compound & symmetry & method & result \\
\hline
Fe$_{4}$IrTi & F$\bar{4}$3m & r²SCAN & total DOS at the Fermi energy calculated with SOC 0.82 per eV per atom; spin-orbit-corrected cohesive energy E$_{coh}$ 5.11 eV atom⁻¹ \\
AuGe$_{3}$La$_{2}$Pd$_{4}$ & P$\bar{4}$m2 & r²SCAN & total DOS at the Fermi energy calculated with SOC 0.58 per eV per atom \\
PdSnTi$_{6}$ & Pm$\bar{3}$ & r²SCAN & total DOS at the Fermi energy calculated with SOC 0.99 per eV per atom \\
Ba$_{2}$CuS$_{5}$Ta & Cmc2$_{1}$ & r²SCAN & total DOS at the Fermi energy calculated with SOC 0.10 per eV per atom \\
FeRbS$_{3}$U & Cmcm & r²SCAN & total DOS at the Fermi energy calculated with SOC 0.37 per eV per atom \\
SbSe$_{2}$SnTe & P2$_{1}$/m & r²SCAN+rVV10 & total DOS at the Fermi energy calculated with SOC 0.33 per eV per atom \\
AuCaPdSr & F$\bar{4}$3m & r²SCAN & total DOS at the Fermi energy calculated with SOC 0.55 per eV per atom \\
Pt$_{2}$SSe$_{3}$Y$_{6}$ & C2/m & r²SCAN & total DOS at the Fermi energy calculated with SOC 0.43 per eV per atom \\
PTeZr$_{2}$ & P6$_{3}$/mmc & r²SCAN & total DOS at the Fermi energy calculated with SOC 0.38 per eV per atom \\
Ca12Ag6Sn & Im-3 & r²SCAN & total DOS at the Fermi energy calculated with SOC 0.73 per eV per atom \\
Pt2Cu2P & Ccc2 & r²SCAN & total DOS at the Fermi energy calculated with SOC 0.34 per eV per atom; spin-orbit-corrected cohesive energy E$_{coh}$ 4.53 eV atom⁻¹ \\
AlGaSn & P2$_{1}$/m & r²SCAN & total DOS at the Fermi energy calculated with SOC 0.40 per eV per atom \\
HfCoAl3 & Pnma & r²SCAN & total DOS at the Fermi energy calculated with SOC 0.56 per eV per atom; spin-orbit-corrected cohesive energy E$_{coh}$ 4.70 eV atom⁻¹ \\
Fe$_{8}$Hf$_{3}$Y & R3m & r²SCAN & total DOS at the Fermi energy calculated with SOC 0.50 per eV per atom; spin-orbit-corrected cohesive energy E$_{coh}$ 5.08 eV atom⁻¹ \\
IrNi$_{2}$Sr$_{2}$ & Immm & r²SCAN & total DOS at the Fermi energy calculated with SOC 0.58 per eV per atom \\
MgHfPdZn & F-43m & r²SCAN & total DOS at the Fermi energy calculated with SOC 0.49 per eV per atom \\
Ir$_{3}$Sn$_{4}$ & R$\bar{3}$m & r²SCAN & total DOS at the Fermi energy calculated with SOC 0.42 per eV per atom \\
B$_{2}$HfNi$_{2}$ & I4/mmm & r²SCAN & total DOS at the Fermi energy calculated with SOC 0.49 per eV per atom; spin-orbit-corrected cohesive energy E$_{coh}$ 6.18 eV atom⁻¹ \\
Ca10Pt7Ge3 & P63/mcm & r²SCAN & total DOS at the Fermi energy calculated with SOC 0.22 per eV per atom \\
Al$_{2}$PtV & P4/mmm & r²SCAN & total DOS at the Fermi energy calculated with SOC 0.41 per eV per atom; spin-orbit-corrected cohesive energy E$_{coh}$ 4.96 eV atom⁻¹ \\
Bi$_{2}$TaTi$_{8}$ & C2/m & r²SCAN & total DOS at the Fermi energy calculated with SOC 0.62 per eV per atom \\
PtSr$_{3}$Zn$_{2}$ & Pnma & r²SCAN & total DOS at the Fermi energy calculated with SOC 0.69 per eV per atom \\
Au$_{6}$Pd$_{2}$Sc & C2/m & r²SCAN & total DOS at the Fermi energy calculated with SOC 0.31 per eV per atom \\
V3WRu2 & P4/mmm & r²SCAN & total DOS at the Fermi energy calculated with SOC 0.73 per eV per atom; spin-orbit-corrected cohesive energy E$_{coh}$ 5.88 eV atom⁻¹ \\
AuLaMgPt & R3m & r²SCAN & total DOS at the Fermi energy calculated with SOC 0.38 per eV per atom \\
BaHf$_{4}$Te$_{8}$ & R$\bar{3}$m & r²SCAN+rVV10 & total DOS at the Fermi energy calculated with SOC 0.34 per eV per atom \\
TiCuAuIn & F-43m & r²SCAN & total DOS at the Fermi energy calculated with SOC 0.43 per eV per atom \\
Cl$_{8}$Cu$_{2}$OsRb & P$\bar{1}$ & r²SCAN+U+rVV10 & total DOS at the Fermi energy calculated with SOC 0.17 per eV per atom \\
AuBaMg$_{3}$ & Pm$\bar{3}$m & r²SCAN & total DOS at the Fermi energy calculated with SOC 0.26 per eV per atom \\
BiSbSnZn & R3m & r²SCAN+rVV10 & total DOS at the Fermi energy calculated with SOC 0.18 per eV per atom \\
AuCoRh$_{2}$Sc$_{4}$ & R$\bar{3}$m & r²SCAN & total DOS at the Fermi energy calculated with SOC 0.54 per eV per atom \\
Al$_{2}$Hf$_{6}$Pt & P$\bar{6}$2m & r²SCAN & total DOS at the Fermi energy calculated with SOC 0.71 per eV per atom; spin-orbit-corrected cohesive energy E$_{coh}$ 5.91 eV atom⁻¹ \\